[HISS] H interstitial near the interface of a-SiO2 and the (-201) face of β-phase Ga2O3, 5.9 Å from interface 2 in a-SiO2, bonded to 1 O for q = +1 and to 1 Si for q = -1 (remark: one site in one model; a metastable level in HSE06; includes a wider rearrangement of the stack; not converged with the cell's size; the same calculation in HSE06 missed its lab check): transition level above valence band of β-Ga2O3 (0/-1) = 2.33 eV